DFT results

crystal & symmetry & system & functional & remark & result \\
\hline
silicon carbide (SiC) & P6₃mc, #186 & 4H polytype, in tension along [10-11], other stresses relaxed & DFT-PBEsol & - & σ_true (tension, ε = 15%) 47.5 GPa; σ_true (tension, ε = 17.5%) 51.0 GPa; σ_true (tension, ε = 20%) 52.5 GPa; σ_true (tension, ε = 21.2%) 52.0 GPa \\
aluminum (Al) & Fm3̄m, #225 & under a constant hydrostatic pressure of 8 GPa, in tension along [111], other stresses relaxed, stress and strain counted from the hydrostatic state & DFT-r2SCAN & past the first instability in r2SCAN & σ_true (tension, ε = 20%) 18.9 GPa; σ_true (tension, ε = 22.5%) 19.4 GPa; σ_true (tension, ε = 25%) 19.8 GPa; σ_true (tension, ε = 27.5%) 20.0 GPa; σ_true (tension, ε = 30%) 19.9 GPa; σ_true (tension, ε = 32.5%) 19.7 GPa \\